Calculated properties

At the r2SCAN level, the (11-20) facet of BaInTeO6 (space group P312) (5.5 Å film) shows an avg. NN distance r_NN of 1.981 angstrom, a slab thickness between the outermost nuclei of 4.915 angstrom and a minimum distance between any two atoms of 1.822 angstrom. At the r2SCAN level, the (10-10) surface of Ag5Cu4 (space group P31m) (8.3 Å film) shows an avg. NN distance r_NN of 2.556 angstrom, a slab thickness between the outermost nuclei of 7.061 angstrom and a minimum distance between any two atoms of 2.415 angstrom. According to r2SCAN, the (10-10) surface of WRh5 (space group P-62m) (4.1 Å film) has an avg. NN distance r_NN of 2.570 angstrom, a slab thickness between the outermost nuclei of 2.560 angstrom and a minimum distance between any two atoms of 2.524 angstrom. At the r2SCAN level, the (10-10) facet of Sr2CaAg6 (space group P6/mmm) (21.2 Å film) shows an avg. NN distance r_NN of 2.923 angstrom, a slab thickness between the outermost nuclei of 18.94 angstrom and a minimum distance between any two atoms of 2.712 angstrom. At the r2SCAN level, the (010) facet of Ti5Ge (space group Cmmm) (12.7 Å film) shows an avg. NN distance r_NN of 2.753 angstrom, a slab thickness between the outermost nuclei of 10.43 angstrom and a minimum distance between any two atoms of 2.753 angstrom. According to r2SCAN, the (001) facet of CaMg4Au2 (space group P42/mnm) (8.9 Å film) has an avg. NN distance r_NN of 2.768 angstrom, a slab thickness between the outermost nuclei of 6.636 angstrom and a minimum distance between any two atoms of 2.668 angstrom. At the HSE06 level, the (11-20) facet of ordered MgSe0.25Te0.75 (space group R3m) (8.9 Å film) shows an avg. NN distance r_NN of 2.657 angstrom, a slab thickness between the outermost nuclei of 7.298 angstrom and a minimum distance between any two atoms of 2.490 angstrom. According to PBEsol, a film, in (11-20) orientation, of Pt2Ag (about 12 Å thick ({110} on the underlying cubic axes), with Cu for the outermost Ag) has an avg. NN distance r_NN of 2.648 angstrom, a distance between the outermost atomic planes of 10.69 angstrom and a distance from a substituted site to the nearest host atom in the film of 2.569 angstrom.